Calculated properties

harmonic transition-state theory on RPBE//rev-vdW-DF2 gives SiH2Cl2* → SiHCl2* + H* on the Si/Ti-terminated C54-TiSi2(131) surface (lattice parameters a < b < c) (remark: it probably has a faster way to split) a log₁₀ of the forward rate constant kf (s⁻¹) at 200 °C of 12.5, a log₁₀ of the forward rate constant kf (s⁻¹) at 300 °C of 12.5, a log₁₀ of the forward rate constant kf (s⁻¹) at 400 °C of 12.5, a log10 kb (s⁻¹ per site, unit coverages) at 300 °C of 9.2 and a log10 of the reactive sticking coefficient at 300 °C of 0.0.
r²SCAN predicts that F on O's site in amorphous InGaZnO4 (at an O site originally bonded to Ga at 1.85 Å, Ga at 1.86 Å, Zn at 2.11 Å, Fermi level at the conduction band minimum, against ½F2 and ½O2) (remark: a learned potential made the glass; not checked against measurements; one site in one model; includes a lasting rearrangement of the glass) has a formation energy in charge state -1 of -0.86 eV.
PBE0-D3(BJ)//ωB97X-D3(BJ) predicts that gaseous Sn(NEtMe)2 (name: bis(ethylmethylamido)tin) (remark: not checked against measurements) has a vertical ionization potential of 7.13 eV, an IE_ad of 6.84 eV, a vertical EA of 0.15 eV, an EA (adiabatic) of 0.50 eV and a first VDE of the corresponding monoanion of 0.74 eV.
r²SCAN predicts that Cl at the Σ3 (112)[1-10] symmetric tilt grain boundary in fcc Ir (substituting for Ir, 5.52 solute atoms per nm²) has a minimum Cl-Ir distance of 2.34 Å, a nearest-neighbor Cl-Cl distance (shortest) of 2.72 Å, a QTAIM (Bader) atomic charge of the Cl solute of -0.33 e and an extra boundary-normal displacement of the grains compared with the clean boundary (positive = expansion) of 0.14 Å.
GGA-PBEsol predicts that TiO2 in the rutile structure with Al on 2 of the Ti sites and 1 O site left vacant in 16 formula units (coherent epitaxial (110) film on SnO2, most stable of the arrangements tested, P1 structure) (remark: not checked against measurements; the rutile cell can't hold a distortion that may lower it; for one orientation of the dopants) has a wavenumber of the lowest-lying optic mode at the Brillouin-zone centre (47-atom cell, no LO–TO splitting) of 42 cm-1 and an ω_max(Γ) (optical modes, 47-atom cell, no LO-TO splitting) of 871 cm-1.
ωB97M-V/SMD//B3LYP-D4 predicts that HF-mediated Si–Ge bond scission in the SiGe model cluster SiH2(OH)-Ge(SiH3)3 in water (1 M etchant, 3 more waters treated explicitly, associative channel) (remark: this method missed its lab check; ωB97M-V's barriers for Ge and SiGe are far above those from measured etch rates) has an activation free energy at 25 °C (largest rise from the reactants or any earlier minimum) of 53.2 kJ/mol, a log10 of the per-bond transition state theory rate in s⁻¹ at 25 °C in 1 M etchant of 3.5 and a log10 of the bimolecular Eyring rate constant per bond (L mol⁻¹ s⁻¹, 25 °C, dilute limit) of 3.5.
r²SCAN+rVV10 gives molybdenum interstitial embedded in the layer of an unsupported 2H-MoSe2 monolayer (remark: the same atoms are lower as another defect; such values missed their lab check) a (0/+1) charge transition level above the VBM of 0.44 eV, a donor ionization energy (0/+1) of 1.13 eV, an ε(+1/0) − E_vac of -5.14 eV, an acceptor ionization energy (-1/0) of 1.51 eV, a (-1/0) charge transition level below the CBM of 0.06 eV and an ε(0/-1) − E_vac of -4.07 eV.
r²SCAN+rVV10 gives the reaction NH3(g) → N(surface) + 3/2 H2(g) on initially bare Ge(100), with buckled dimers (p(2×2)), after adsorbing 3.1 N per nm² (1.28 nm² cell) (remark: this method missed its lab check on metals; a rebuilt layer, which a real surface needn't reach) a ΔEr averaged over coverage from 0 to this value of 1.10 eV.
LAK on r²SCAN geometries predicts that an O atom (bonded to 4 In; 3.12 Å from the defect) at interstitial H (charge -1; as a hydroxyl; nearest metals In at 2.5 Å, Zn at 2.6 Å, In at 2.7 Å, In at 2.9 Å and In at 2.9 Å) in amorphous In-Zn oxide (In:Zn = 2:1) (remark: such values missed their lab check; a learned potential made the glass; it may ionize in a larger cell; metals trap two of the electrons, and in HSE06 such forms are almost never as stable as charge +1; includes a lasting rearrangement of the glass) has a ¹⁷O NMR quadrupolar coupling parameter C_Q of 2.15 MHz.
rev-vdW-DF2 gives decomposition of surface-bound Mo(N(CH3)2) to adsorbed Mo and adsorbed N(CH3)2 on molybdenum (321) (remark: this method puts whole depositions too far uphill) a reaction energy at infinite separation of the adsorbed species of -0.37 eV.
r²SCAN+rVV10 gives the reaction Mo(NMe2)4 → C8H23MoN4* + H* (by C-H scission, on the surface's metal atoms; Mo(NMe2)4 = tetrakis(dimethylamido)molybdenum) at a full inhibitor layer of aniline (bound by aniline → C6H6N* + ½ H2; 4.5 per nm²), less one molecule per cell, on clean TiN (100) facet (1.78 nm² surface unit cell) (remark: not checked against measurements; from a constrained structure, not a true saddle) a TS energy relative to separated reactants of 0.96 eV, a ΔE‡ (from the adsorbed state) of 1.73 eV and a shift of the transition-state energy by the inhibitor, inhibited less uninhibited surface, each at its best site of 3.92 eV.
RPBE//r²SCAN+rVV10 predicts that the reaction AlBr* + 2 F* → AlF2Br(g) at the added Al atom (originally bonded to 5 F) on α-AlF3 (01-12) surface with one additional AlF3 unit on it (surface unit cell of 1.92 nm²) (remark: not checked against measurements) has an E_des of the etch product of 1.67 eV.
r²SCAN+rVV10 gives an m-HfO2 (-101) slab in vacuum (P21/c, 8 cation layers) (adsorbate density 3 HF/35 Å² on each face) (remark: not checked against measurements) a ⟨d(F–cation)⟩ for surface F bound to 1 cation of 2.00 Å, a mean net atomic charge from Bader analysis for surface fluorine bound to 1 cation of -0.74 e, an average bond length of 2-fold coordinated surface F of 2.12 Å, a ⟨q_Bader⟩ of surface F_2c of -0.75 e, an average bond length of 3-fold coordinated surface O of 2.09 Å and a ⟨q_Bader⟩ of surface O_3c of -1.30 e.
PBE0-D3(BJ) predicts that the gas-phase reaction Fe(mmp)3 → Fe(mmp)2 + mmp (mmp: 1-methoxy-2-methyl-2-propoxo) has a shortest Fe–O bond distance to the departing ligand in the reactant of 1.832 Å, a d_max(Fe-O) to the leaving ligand in the reactant of 2.756 Å, a Σ(Wiberg-Mayer bond orders) to the leaving ligand of 0.65, a relaxed force constant of the cleaved bond, before cleavage of 207 N/m, a Bader charge of the leaving ligand in the reactant of -0.64 e and a vertical electronic dissociation energy (unrelaxed fragments) of 354 kJ/mol.
RPBE//rev-vdW-DF2 gives N2H4 adsorbed on Ru(0001) precovered with 1.3 (EtCp) per nm² (1.59 nm² cell) (remark: the same calculation in rev-vdW-DF2 missed its lab check on clean surfaces; the clean surface's cell may differ in width) an adsorption energy penalty vs. the clean surface (positive = weaker binding) of 0.27 eV.
r²SCAN predicts that interstitial Zr in alpha-Al2O3 (R-3c) (in the lowest form on its migration path) (remark: a rival form or path lies close; not checked against measurements) has a min eig(Pij), elastic dipole tensor, q = +2, EF − E_VBM = 0 (positive for expansion) of 36.8 eV, a median eigenvalue of Pij for q = +2 and EF = Ev (positive = lattice expansion) of 36.8 eV and a maximum eigenvalue of the elastic dipole tensor Pij for q = +2 and EF = E_VBM (positive = expansive) of 62.3 eV.
r²SCAN+rVV10 gives the reaction PhSH → S* + C6H5* + H* (in which further bonds part too; PhSH = benzenethiol) on clean W(110) (1.13 nm² surface unit cell) a dTS(C–S) of the bond cleaved in the reaction of 2.11 Å and a lower limit on the imaginary-mode wavenumber at the TS of 402 cm-1.
HSE predicts that oxygen vacancy near the a-SiO2/a-InGaZnO4 interface (model 2) (5.4 Å into the amorphous SiO2 from interface 1, total charge 0, reaction: Si-Si + a free H atom → Si• + H-Si, or a bridge of H) (remark: one path at one site in one model; the start was held apart, and is no minimum; not checked against measurements) has an energy of the initial state relative to the neutral site alone and a free H atom of 0.21 eV.
r²SCAN predicts that Na on Ti's site in Pb2ZrTiO6 (R3m) (remark: this charge state isn't settled) has a nearest-neighbour Na–O distance, charge state +1 of 2.15 Å, an off-center displacement of Na (charge state +1) of 0.12 Å, a nearest-neighbour Na–O distance, charge state -3 of 2.15 Å and an off-center displacement of Na (charge state -3) of 0.07 Å.
B2GP-PLYP-D3(BJ)//ωB97X-D3(BJ) predicts that gaseous RhS2⁺ (triplet, rearranged, cation of: rhodium disulfide) (remark: the singlet is spin-contaminated, so the true gap is probably about twice this; a ground state's spin is unsure) has a singlet–triplet electronic energy gap (ES − ET) of 0.08 eV.
LC-ωPBE-D3(BJ)/SMD//B3LYP-D4 with no outer waters predicts that the aqueous conversion of [Pb(C2H3O2)(H2O)3]⁺ (roughly square pyramidal, singlet, ligand bound by 2 carboxyl O) to [Pb(C2H3O2)(H2O)2]⁺ (pyramidal, with the ion at the apex, singlet, ligand bound by 2 carboxyl O) (balanced by liquid water; ligand, in any protonation state: acetate) (remark: not checked against measurements) has a standard Gibbs energy difference (products − reactants) at 25 °C of -1.3 kJ/mol.
ωB97X-D3(BJ) gives gaseous AlH2(NHMe)⁻ (doublet, anion of: dihydrido(methylamido)aluminium) (remark: the ion is at best metastable) a zero point energy (ZPE) of 1.773 eV.
CCSD(T)//ωB97X-D3(BJ) gives the gas-phase dissociative ionization e⁻ + AlMe2(OMe) → AlMe(OMe)⁺ + CH3 + 2 e⁻ (remark: not checked against measurements) an Eth (thermochemical, 0 K) of 9.91 eV.
HSE06-D3(BJ)//r²SCAN+rVV10 gives the etch step (*O)3Si(CH3) + H2O(g) → (*O)3Si(OH) + CH4(g) (H2O replacing CH3) on α-cristobalite SiO2(101) with 4.9 Si-CH3 per nm² (1.63 nm² supercell) a calculated band gap of the thin slab before the reaction step, including surface states of 7.36 eV, a highest occupied level of the slab relative to the vacuum level before reaction of -8.14 eV, a vacuum-referenced lowest unoccupied eigenvalue of the slab prior to the step of -0.78 eV, a calculated thin-slab bandgap (transition state, surface states included) of 6.66 eV, a calculated HOMO–LUMO gap of the thin slab after the step (including surface states, any gaseous product removed) of 7.32 eV and a position of the slab's highest occupied electronic level after the step and loss of any gaseous product (vacuum level set to zero) of -8.16 eV.
PBEsol on HSE06 geometries predicts that a vacancy on the O sublattice (V_O) in baddeleyite (ZrO2) (charge +1, spin 1/2, on the O site with 3 Zr at a mean 2.09 Å, about C1 symmetry, nucleus: Zr with 6 O at 2.04 to 2.26 Å, 3.47 Å from the atom with the most spin) (remark: hardly checked against measurements for such a metal; the orbital term is left out, and may be large; the isotropic part lacks core polarization) has an axial hyperfine parameter b of ⁹¹Zr (defined by A∥ = a + 2b) of -10.5 MHz.
optB88-vdW//rev-vdW-DF2 gives the reaction Ni(Me-amd)2* → Ni(Me-amd)* + Me-amd* on Al/Ni-terminated NiAl(110) precovered with 4.9 CN per nm² (1.64 nm² cell, Me-amd: N,N'-dimethylacetamidinate) (remark: the same calculation in rev-vdW-DF2 missed its lab check on clean surfaces' barriers; the saddle has no imaginary mode on a rigid slab; the barrier may be too low, as DFT didn't follow the whole path) a reverse barrier height, Eb,rev, from products at infinite separation on the surface of 1.64 eV and a transition-state energy relative to the gas-phase reactant of -3.04 eV.
B2GP-PLYP-D3(BJ)//ωB97X-D3(BJ) gives the gas-phase dissociative ionization e⁻ + Mo(tBu)Cl5 → MoCl5 + tBu⁺ + 2 e⁻ (remark: not checked against measurements; the neutral has a lower form) an Eth (thermochemical, 0 K) of 7.21 eV.
ωB97M-V//ωB97X-D3(BJ) predicts that gaseous InCl3(PH3) (name: trichloro(phosphine)indium) has a Cl 3p character of the orbital vacated on vertical ionization of 68 %, a P 3p character of the orbital vacated on vertical ionization of 23 %, a P 3s character of the orbital vacated on vertical ionization of 5 % and a r.m.s. radius of the orbital that loses an electron on vertical ionisation of 2.6 Å.
r²SCAN predicts that Te-substituted 4H-SiC (P63mc, 2.78% of C atoms replaced, dopant density 1.3×10²¹ cm⁻³) (periodic array of neutral dopants, site beside 4 Si (hexagonal), at the undoped r2SCAN lattice, site symmetry m, no spin-orbit coupling) (remark: not checked against measurements; another form is close in energy, and other methods may prefer it) has an energy separation of filled and empty bands in the doped crystal at the calculated k-points of 0.332 eV.
ωB97M-V//ωB97X-D3(BJ) predicts that an intermediate in the gas-phase exchange of ligands between Ni(CH2CHCH2)2 and AlH3 to give NiH(CH2CHCH2) and AlH2(CH2CHCH2) (singlet state, old and new bonds both present) (remark: not checked against measurements) has an enthalpy change from the free reactants at 298 K of -99.1 kJ/mol.
scalar-relativistic MP2 predicts that an isolated pair of neutral Mo and Hf atoms (lowest electronic state found, relative to the separate atoms) (remark: not checked against measurements; lacks spin-orbit coupling, which matters here; less sure, as one determinant describes the pair poorly; far from CCSD(T), as second order isn't enough) has an interaction potential at an internuclear distance of 1.8 Å of -2.769 eV.
r²SCAN+rVV10//rev-vdW-DF2 gives SiF2CH3 adspecies on the Si termination of tetragonal MoSi2(112) (remark: the same calculation in rev-vdW-DF2 missed its lab check) a formation energy referenced to gas-phase CH4, SiH4, HF and H2 of -3.40 eV.